Simulation summary

Crystal  Functional  Remark  Shortest bond from adsorbate Ni to surface Al [Å]  Shortest bond from adsorbate C to surface Al [Å]  Shortest bond from adsorbate N to surface Al [Å]  Shortest bond from adsorbate O to surface Al [Å]  Ni-C bond length within the adsorbate [Å]  Longest C-C bond length within the adsorbate [Å]
Ni(cyclo[CCHCHCHCH])(NO)/NiAl(100) (Al-terminated)  rev-vdW-DF2  an adsorbate's ring lies on the surface, and has nearly left its metal; some starts fell apart, so it may be short-lived  2.28  2.20  1.90  1.83  1.95  1.46